DFT results

| crystal | space group | system | functional | tunnelling percent of conductivity |
|---|---|---|---|---|
| zinc hydroxyfluoride | Pnma, no. 62 | 300 K | r²SCAN | 10 |
| α-uranyl hydroxide | - | 300 K | r2SCAN+rVV10 | 3 |